DFT results

Sr₂AuTe [Cmcm] by r2SCAN+rVV10 => Sr 4d projected DOS at the Fermi level (states/eV per Sr atom) 0.51, Au 5d projected DOS at the Fermi level (states/eV per Au atom) 0.036, Te 5s projected DOS at the Fermi level (states/eV per Te atom) 0.005, Te 5p projected DOS at the Fermi level (states/eV per Te atom) 0.047
La₂GaSb [Cmcm] by r2SCAN+rVV10 => La 5d projected DOS at the Fermi level (states/eV per La atom) 0.56, La 4f projected DOS at the Fermi level (states/eV per La atom) 0.048, Ga 4s projected DOS at the Fermi level (states/eV per Ga atom) 0.005, Ga 4p projected DOS at the Fermi level (states/eV per Ga atom) 0.44, Sb 5s projected DOS at the Fermi level (states/eV per Sb atom) 0.002, Sb 5p projected DOS at the Fermi level (states/eV per Sb atom) 0.085
MgPd₈ [I4/mmm] by r2SCAN => Pd 4d projected DOS at the Fermi level (states/eV per Pd atom) 1.42
Pt5Ge [C2/m] by r2SCAN => Pt 5d projected DOS at the Fermi level (states/eV per Pt atom) 0.70, Ge 4s projected DOS at the Fermi level (states/eV per Ge atom) 0.13, Ge 4p projected DOS at the Fermi level (states/eV per Ge atom) 0.15
La₂Ni₄SbP₃ [P-4m2] by r2SCAN => La 5d projected DOS at the Fermi level (states/eV per La atom) 0.33, La 4f projected DOS at the Fermi level (states/eV per La atom) 0.066, Ni 3d projected DOS at the Fermi level (states/eV per Ni atom) 0.54, Sb 5s projected DOS at the Fermi level (states/eV per Sb atom) 0.026, Sb 5p projected DOS at the Fermi level (states/eV per Sb atom) 0.19, P 3p projected DOS at the Fermi level (states/eV per P atom) 0.28
BaAu₄Al₄ [I4/m] by r2SCAN => Ba 5d projected DOS at the Fermi level (states/eV per Ba atom) 0.49, Au 5d projected DOS at the Fermi level (states/eV per Au atom) 0.032, Al 3p projected DOS at the Fermi level (states/eV per Al atom) 0.13
LaIr [P6₃/mmc] by r2SCAN => La 5d projected DOS at the Fermi level (states/eV per La atom) 0.40, La 4f projected DOS at the Fermi level (states/eV per La atom) 0.030, Ir 5d projected DOS at the Fermi level (states/eV per Ir atom) 0.078
CaLaCo₄B₄ [P4/mmm] by r2SCAN => Ca 3d projected DOS at the Fermi level (states/eV per Ca atom) 0.23, La 5d projected DOS at the Fermi level (states/eV per La atom) 0.47, La 4f projected DOS at the Fermi level (states/eV per La atom) 0.11, Co 3d projected DOS at the Fermi level (states/eV per Co atom) 0.42, B 2p projected DOS at the Fermi level (states/eV per B atom) 0.18